Computed values

Within r2SCAN, a Li interstitial defect in baddeleyite-type hafnium dioxide (N↑ − N↓ equivalent to 1 μB at q = 0 and 0 μB at q = -1) (remark: one charge is never the lowest (negative U); one charge would lose its carrier to a band; such energies were too low in their lab check) is found to have an E_opt (vertical), electron photoionization to the conduction band from charge -1 of 0.73 eV.
substitutional N at the O site in a-InGaZnO with In:Ga:Zn = 1:1:2 (O site, original bond lengths 1.88 Å (Ga) and 2.02, 2.07, 2.08 Å (Zn), Fermi energy at the CBM, relative to ½N₂ and ½O₂) was studied in DD-PBE0 (remark: a learned potential made the glass; not checked against measurements, and a related check on crystals missed; one site in one model; may include the glass's own relaxation), where its E_f (q = +1) equals 6.70 eV.